## ErHgSn(10-13) surface (space group P6_3/mmc)
DFT (r2SCAN) results
surface energy σ: 0.87 J m⁻²

## InTe (space group R3m)
r2SCAN+rVV10 results
ΔE_f: -0.44 eV/atom
expt.: InTe (I4/mcm): formation enthalpy -17.2 kcal/mol (298 K)

## CsTlBr3(211) surface (space group Fm-3m)
r2SCAN+rVV10 results
surface energy σ: 0.21 J m⁻²

## La3Mo2O10 (space group P1)
r2SCAN+U results
remark: the magnetic order is undecided
largest atomic magnetic moment: 0.48 Bohr magnetons
saturation magnetic polarisation J_s: 0.05 T
lowest energy among non-FM spin configurations, referenced to FM: 0.0 meV per magnetic atom